| Compound | System | Method | Remark | Result |
|---|---|---|---|---|
| amorphous ternary oxide containing indium and zinc in a mole ratio of 1 to 3 | O atom (neighbours Zn at 1.88 Å (which has 3 O), Zn at 1.95 Å (4 O), In at 2.10 Å (5 O)), defect-free, quenched sample 6, 1 eV broadening, energy scale calibrated to ZnO's measured peak | r2SCAN with half a core hole | such values missed their lab check; a learned potential made the glass | onset of the O K-edge absorption (where the cross-section reaches 0.25 Mb) 531.15 eV; centroid of the O K-edge absorption (over 528 to 548 eV) 538.55 eV; peak energy of the O K-edge absorption (1st of 3 peaks) 534.5 eV; peak energy of the O K-edge absorption (2nd of 3 peaks) 537.1 eV; peak energy of the O K-edge absorption (3rd of 3 peaks) 541.6 eV |
| Ga2O3 with an amorphous structure | O atom (neighbours Ga at 1.92 Å (which has 4 O), Ga at 2.00 Å (4 O), Ga at 2.01 Å (5 O), Ga at 2.34 Å (5 O); 2.07 Å from the defect) at an O vacancy (charge +2; the missing O was bonded to 3 Ga; nearest metals Ga at 1.7 Å, Ga at 2.1 Å, Ga at 2.8 Å, Ga at 3.1 Å and Ga at 3.6 Å), 1 eV broadening, energy scale calibrated to ZnO's measured peak | r2SCAN with half a core hole | such values missed their lab check; a learned potential made the glass; includes a lasting rearrangement of the glass | onset of the O K-edge absorption (where the cross-section reaches 0.25 Mb) 532.68 eV; centroid of the O K-edge absorption (over 528 to 548 eV) 538.68 eV; peak energy of the O K-edge absorption (1st of 2 peaks) 534.3 eV; peak energy of the O K-edge absorption (2nd of 2 peaks) 538.7 eV |
| amorphous ternary oxide containing indium and gallium in a mole ratio of 1 to 2 | mean spectrum of 8 random O atoms, defect-free, quenched sample 4, 1 eV broadening, energy scale calibrated to ZnO's measured peak | r2SCAN with a full core hole | such values missed their lab check; a learned potential made the glass | onset of the O K-edge absorption (where the cross-section reaches 0.25 Mb) 532.28 eV; centroid of the O K-edge absorption (over 528 to 548 eV) 538.62 eV; peak energy of the O K-edge absorption (1st of 2 peaks) 533.9 eV; peak energy of the O K-edge absorption (2nd of 2 peaks) 539.6 eV |
| amorphous InGaZnO4 of low density (4.75 g/cm³) | O atom (neighbours Ga at 1.84 Å (which has 4 O), In at 2.11 Å (6 O), In at 2.20 Å (5 O)), defect-free, quenched sample 7, 1 eV broadening, energy scale calibrated to ZnO's measured peak | r2SCAN with a full core hole | such values missed their lab check; a learned potential made the glass | onset of the O K-edge absorption (where the cross-section reaches 0.25 Mb) 531.87 eV; centroid of the O K-edge absorption (over 528 to 548 eV) 538.37 eV; peak energy of the O K-edge absorption (1st of 3 peaks) 533.4 eV; peak energy of the O K-edge absorption (2nd of 3 peaks) 537.7 eV; peak energy of the O K-edge absorption (3rd of 3 peaks) 543.9 eV |
| amorphous InGaZnO_x (In/Ga/Zn molar ratio 1/4/1) | O atom (neighbours Ga at 1.80 Å (which has 4 O), Ga at 1.92 Å (6 O), Ga at 1.93 Å (5 O)), defect-free, quenched sample 2, 1 eV broadening, energy scale calibrated to ZnO's measured peak | r2SCAN with half a core hole | such values missed their lab check; a learned potential made the glass | onset of the O K-edge absorption (where the cross-section reaches 0.25 Mb) 532.86 eV; centroid of the O K-edge absorption (over 528 to 548 eV) 539.91 eV; peak energy of the O K-edge absorption (1st of 2 peaks) 535.0 eV; peak energy of the O K-edge absorption (2nd of 2 peaks) 540.9 eV |
| amorphous In-Ga-Zn oxide (In:Ga:Zn = 1:3:6) | mean spectrum of 64 random O atoms, defect-free, 1 eV broadening, energy scale calibrated to ZnO's measured peak | r2SCAN with half a core hole | such values missed their lab check; a learned potential made the glass | onset of the O K-edge absorption (where the cross-section reaches 0.25 Mb) 532.10 eV; centroid of the O K-edge absorption (over 528 to 548 eV) 538.92 eV; peak energy of the O K-edge absorption (the only peak) 537.5 eV |
| amorphous ternary oxide containing gallium and zinc in a mole ratio of 1 to 1 | O atom (neighbours Ga at 1.88 Å (which has 4 O), Zn at 1.97 Å (4 O), Ga at 2.00 Å (6 O)), defect-free, quenched sample 7, 1 eV broadening, energy scale calibrated to ZnO's measured peak | LAK with a full core hole on r2SCAN geometries | such values missed their lab check; a learned potential made the glass | onset of the O K-edge absorption (where the cross-section reaches 0.25 Mb) 532.12 eV; centroid of the O K-edge absorption (over 528 to 548 eV) 538.44 eV; peak energy of the O K-edge absorption (1st of 4 peaks) 534.9 eV; peak energy of the O K-edge absorption (2nd of 4 peaks) 538.2 eV; peak energy of the O K-edge absorption (3rd of 4 peaks) 542.1 eV; peak energy of the O K-edge absorption (4th of 4 peaks) 544.5 eV |
| amorphous ternary oxide containing gallium and zinc in a mole ratio of 2 to 1 | O atom (neighbours Ga at 1.84 Å (which has 4 O), Ga at 1.86 Å (4 O), Zn at 1.91 Å (4 O)), defect-free, quenched sample 1, 1 eV broadening, energy scale calibrated to ZnO's measured peak | r2SCAN with half a core hole | such values missed their lab check; a learned potential made the glass | onset of the O K-edge absorption (where the cross-section reaches 0.25 Mb) 532.97 eV; centroid of the O K-edge absorption (over 528 to 548 eV) 539.09 eV; peak energy of the O K-edge absorption (the only peak) 537.4 eV |
| amorphous ternary oxide containing indium and gallium in a mole ratio of 2 to 1 | O atom (neighbours In at 2.05 Å (which has 6 O), In at 2.08 Å (6 O), In at 2.15 Å (6 O)), defect-free, quenched sample 6, 1 eV broadening, energy scale calibrated to ZnO's measured peak | r2SCAN with a full core hole | such values missed their lab check; a learned potential made the glass | onset of the O K-edge absorption (where the cross-section reaches 0.25 Mb) 531.54 eV; centroid of the O K-edge absorption (over 528 to 548 eV) 538.18 eV; peak energy of the O K-edge absorption (1st of 3 peaks) 533.5 eV; peak energy of the O K-edge absorption (2nd of 3 peaks) 536.5 eV; peak energy of the O K-edge absorption (3rd of 3 peaks) 538.3 eV |